DFT results

transition-state theory on optB88-vdW//r2SCAN+rVV10 predicts that the reaction N-H* + Ta(NtBu)(NMe2)3 → N-Ta(NtBu)(NMe2)2* + HNMe2 (Ta(NtBu)(NMe2)3 = (tert-butylimido)tris(dimethylamido)tantalum) on amorphous Si3N4 with 4.3 NH2 and 4.3 NH per nm² (1.16 nm² cell, gas at 10 Pa) (remark: r2SCAN+rVV10 missed its lab check on sticking probabilities; crowded by its periodic images; its edge-sharing tetrahedra may be unusually reactive; one patch of a glass that a learned potential made; the slab has a lower form) has an activation energy of the reaction from the adsorbed state, from the local Arrhenius slope at 250 °C of 0.47 eV, a log10[k(250 °C)/s⁻¹] for the adsorbed precursor state reacting of 6.6, a decadic logarithm of the reverse reaction rate constant, k in s⁻¹, at 250 °C of 6.6 and a log10 of the reactive sticking probability at 250 °C of -0.8. transition-state theory on rev-vdW-DF2//r2SCAN+rVV10 gives the reaction Ta(NMe2)5 → Ta(NMe2)4* + NMe2* (Ta(NMe2)5 = pentakis(dimethylamido)tantalum) at a full inhibitor layer of bis(dimethylamino)dimethylsilane (bound by SiMe2(NMe2)2 → SiC4H12N* + C2H6N*; 1.3 per nm²) on clean W(110) (1.48 nm² supercell, gas pressure 10 Pa) (remark: not checked against measurements; the inhibitors move aside, over an unknown barrier; with estimated vibrations) an activation energy of the reaction from the adsorbed state, from the local Arrhenius slope at 250 °C of 3.08 eV, a log10[k(250 °C)/s⁻¹] for the adsorbed precursor state reacting of -20.1 and a log10 of the reactive sticking probability at 250 °C of -34.9. transition-state theory on ωB97M-V//r2SCAN+rVV10 gives the reaction O-H* + Ru(EtCp)2 → O-Ru(EtCp)* + EtCpH (Ru(EtCp)2 = bis(ethylcyclopentadienyl)ruthenium) at a full inhibitor layer of trimethoxy(phenyl)silane (bound by SiPh(OMe)3 + H* → SiC8H11O2* + CH4O; 2.1 per nm²) on a-SiO2 with a surface OH coverage of 4.1 per nm² (1.45 nm² supercell, gas pressure 10 Pa) (remark: not checked against measurements; one patch of a glass that a learned potential made; the slab has a lower form; with estimated vibrations) an activation energy of the reaction from the adsorbed state, from the local Arrhenius slope at 250 °C of 3.03 eV, a log10[k(250 °C)/s⁻¹] for the adsorbed precursor state reacting of -18.1, a decadic logarithm of the reverse reaction rate constant, k in s⁻¹, at 250 °C of 4.2, a k_B T² d ln k_des/dT for the gaseous product at 250 °C of 0.50 eV, a log10 k in s⁻¹ for the product desorption step at 250 °C of 12.9 and a log10 of the reactive sticking probability at 250 °C of -29.0. transition-state theory on optB88-vdW//r2SCAN+rVV10 gives the reaction Hf(NEtMe)4 → C12H31HfN4* + H* (by C-H scission; Hf(NEtMe)4 = tetrakis(ethylmethylamido)hafnium) at a full inhibitor layer of butanal (bound by butanal → C4H7O* + ½ H2; 3.8 per nm²), less one molecule per cell, on bare Ru(0001) (1.57 nm² cell, gas at 10 Pa) (remark: not checked against measurements; the inhibitors move aside, over an unknown barrier; with estimated vibrations) an activation energy of the reaction from the adsorbed state, from the local Arrhenius slope at 250 °C of 0.59 eV, a log10[k(250 °C)/s⁻¹] for the adsorbed precursor state reacting of 4.1, a decadic logarithm of the reverse reaction rate constant, k in s⁻¹, at 250 °C of 4.1 and a log10 of the reactive sticking probability at 250 °C of -4.3. transition-state theory on rev-vdW-DF2//r2SCAN+rVV10 predicts that the reaction Hthd → thd* + H* (by O-H scission, with the H going to the surface's N; Hthd = 2,2,6,6-tetramethyl-3,5-heptanedione (enol)) on bare TiN(100) (1.78 nm² cell, gas at 10 Pa) (remark: this method missed its lab check on sticking probabilities; a structure isn't fully relaxed; the path was followed in a higher electronic state) has an activation energy of the reaction from the adsorbed state, from the local Arrhenius slope at 250 °C of 0.76 eV, a log10[k(250 °C)/s⁻¹] for the adsorbed precursor state reacting of 7.1, a decadic logarithm of the reverse reaction rate constant, k in s⁻¹, at 250 °C of 7.5 and a log₁₀ of the forward reaction rate per surface site (s⁻¹) at 250 °C, back reaction ignored of 4.2. transition-state theory on r2SCAN+rVV10 predicts that the reaction Mo(NMe2)4 → C8H23MoN4* + H* (by C-H scission; Mo(NMe2)4 = tetrakis(dimethylamido)molybdenum) at a full inhibitor layer of bis(dimethylamino)dimethylsilane (bound by SiMe2(NMe2)2 → SiC6H17N2* + ½ H2; 2.0 per nm²) on clean Mo(110) (1.54 nm² supercell, gas pressure 10 Pa) (remark: not checked against measurements; the inhibitors move aside, over an unknown barrier; with estimated vibrations) has an activation energy of the reaction from the adsorbed state, from the local Arrhenius slope at 250 °C of 1.49 eV, a base-10 logarithm of the Arrhenius A factor for reaction from the adsorbed precursor state in s⁻¹ at 250 °C of 9.4, a log10[k(250 °C)/s⁻¹] for the adsorbed precursor state reacting of -4.9 and a log10 of the reactive sticking probability at 250 °C of -19.4. transition-state theory on HSE06-D3(BJ)//r2SCAN+rVV10 gives the reaction OH* + Hacac → acac* + H2O (Hacac = acetylacetone (enol)) on a-Al2O3 with a surface OH coverage of 7.2 per nm² (1.11 nm² supercell, gas pressure 10 Pa) (remark: r2SCAN+rVV10 missed its lab check on sticking probabilities; one patch of a glass that a learned potential made; the slab has a lower form) an activation energy of the reaction from the adsorbed state, from the local Arrhenius slope at 250 °C of 0.64 eV, a log10[k(250 °C)/s⁻¹] for the adsorbed precursor state reacting of 6.9 and a log10 of the reactive sticking probability at 250 °C of -0.3. transition-state theory on ωB97M-V//r2SCAN+rVV10 predicts that the reaction Ru(tmm)(CO)3 → Ru(tmm)(CO)2* + CO (Ru(tmm)(CO)3 = tricarbonyl(trimethylenemethane)ruthenium) at a full inhibitor layer of ethanol (bound by EtOH + OH* → C2H5O* + H2O; 5.9 per nm²), less one molecule per cell, on a-HfO2 with a surface OH coverage of 6.7 per nm² (1.19 nm² supercell, gas pressure 10 Pa) (remark: not checked against measurements; one patch of a glass that a learned potential made; with estimated vibrations) has an activation energy of the reaction from the adsorbed state, from the local Arrhenius slope at 250 °C of 2.23 eV, a log10[k(250 °C)/s⁻¹] for the adsorbed precursor state reacting of -8.3, a decadic logarithm of the reverse reaction rate constant, k in s⁻¹, at 250 °C of 9.9, a k_B T² d ln k_des/dT for the gaseous product at 250 °C of 0.37 eV, a log10 k in s⁻¹ for the product desorption step at 250 °C of 10.3 and a log10 of the reactive sticking probability at 250 °C of -19.9. transition-state theory on optB88-vdW//r2SCAN+rVV10 predicts that the reaction O-H* + Mo(NtBu)2(NMe2)2 → O-Mo(NtBu)2(NMe2)* + HNMe2 (Mo(NtBu)2(NMe2)2 = bis(tert-butylimido)bis(dimethylamido)molybdenum) on Cu2O(100) with bridging OH at an areal density of 5.6/nm², standing in for copper's native oxide (1.43 nm² supercell, gas pressure 10 Pa) (remark: r2SCAN+rVV10 missed its lab check on sticking probabilities) has an activation energy of the reaction from the adsorbed state, from the local Arrhenius slope at 250 °C of 0.35 eV, a log10[k(250 °C)/s⁻¹] for the adsorbed precursor state reacting of 7.5, a decadic logarithm of the reverse reaction rate constant, k in s⁻¹, at 250 °C of 4.7 and a log10 of the reactive sticking probability at 250 °C of -0.9. transition-state theory on rev-vdW-DF2//r2SCAN+rVV10 predicts that the reaction O-H* + Hf(MeCp)2Me(OMe) → O-Hf(MeCp)2(OMe)* + CH4 (Hf(MeCp)2Me(OMe) = methoxo(methyl)bis(methylcyclopentadienyl)hafnium) on a-Ta2O5 with a surface OH coverage of 4.7 per nm² (1.27 nm² supercell, gas pressure 10 Pa) (remark: this method missed its lab check on sticking probabilities; one patch of a glass that a learned potential made; the adsorbed molecule has a nearly broken bond; the slab has a lower form) has an activation energy of the reaction from the adsorbed state, from the local Arrhenius slope at 250 °C of 0.43 eV and a log10[k(250 °C)/s⁻¹] for the adsorbed precursor state reacting of 8.3. transition-state theory on optB88-vdW//r2SCAN+rVV10 gives the reaction BuSH → SBu* + H* (by S-H scission; BuSH = butanethiol) on H/Ge(100)-(2×1) at one H per dimer atom (1.28 nm² supercell, gas pressure 10 Pa) (remark: r2SCAN+rVV10 missed its lab check on sticking probabilities) an activation energy of the reaction from the adsorbed state, from the local Arrhenius slope at 250 °C of 1.13 eV, a log10[k(250 °C)/s⁻¹] for the adsorbed precursor state reacting of 1.3, a decadic logarithm of the reverse reaction rate constant, k in s⁻¹, at 250 °C of 1.8 and a log₁₀ of the forward reaction rate per surface site (s⁻¹) at 250 °C, back reaction ignored of -7.1. transition-state theory on ωB97M-V//r2SCAN+rVV10 predicts that the reaction Si-H* + HfCp2Me2 → Si-Hf(C5H5)2Me* + CH4 (HfCp2Me2 = bis(cyclopentadienyl)dimethylhafnium) on H/Si(100)-(2×1) at one H per dimer atom (1.18 nm² supercell, gas pressure 10 Pa) (remark: r2SCAN+rVV10 missed its lab check on sticking probabilities) has an activation energy of the reaction from the adsorbed state, from the local Arrhenius slope at 250 °C of 1.18 eV, a log10[k(250 °C)/s⁻¹] for the adsorbed precursor state reacting of 0.0, a decadic logarithm of the reverse reaction rate constant, k in s⁻¹, at 250 °C of -7.7 and a log10 of the reactive sticking probability at 250 °C of -11.9. transition-state theory on r2SCAN+rVV10 gives the reaction O-H* + MoF6 → O-MoF5* + HF on a-WO3 with 4.1 OH/nm² (W native oxide model) (1.46 nm² supercell, gas pressure 10 Pa) (remark: this method missed its lab check on sticking probabilities; an upper limit; one patch of a glass that a learned potential made; with estimated vibrations) an activation energy of the reaction from the adsorbed state, from the local Arrhenius slope at 250 °C of 0.77 eV, a base-10 logarithm of the Arrhenius A factor for reaction from the adsorbed precursor state in s⁻¹ at 250 °C of 10.8, a log10[k(250 °C)/s⁻¹] for the adsorbed precursor state reacting of 3.4 and a log10 of the reactive sticking probability at 250 °C of -7.9.